First-principles data

tetragonal pentamolybdenum trisilicide (101) covered by orthorhombic Cu3Sn(100) by r2SCAN+rVV10 → work of separation 3.02 J/m^2, shortest nearest-neighbour distance across the interface 2.41 Å, contact potential difference V_CPD 0.203 eV